pristine copper (111) substrate, surface Cu atom (bonded to 9 Cu, and to Ge of the adsorbate; level with the adsorbate-free surface's top heavy atom) beside reacted Ge(OMe)4 (split into C3H9GeO3 (on Cu) and CH3O (on Cu)), surface coverage 1.14 nm⁻² / PBEsol ΔSCF on r2SCAN+rVV10 geometries (remark: its lab check passed, but had no case like this; other products may be lower) / Cu 2p3/2 core-electron binding energy (CEBE) from E_F on a scale anchored to one measured line: 933.10 eV / copper 2p3/2 core-electron binding energy shift (ΔCEBE) from the same level in the substrate: 0.28 eV